Computed values

| crystal | theory | remark | shortest distance to an Nb atom at the most stable adsorption site [angstrom] | adatom z coordinate at its ground-state site, with the clean surface's topmost atom at z = 0 [angstrom] | Bader charge at the preferred adsorption site [e] | magnitude of the adatom's Hirshfeld magnetic moment (spin only) at the lowest-energy site [μB] |
|---|---|---|---|---|---|---|
| a single Ti adatom on Nb(110) | r2SCAN+rVV10 | functionals disagree on its spin | 2.58 | 1.90 | 0.45 | 1.51 |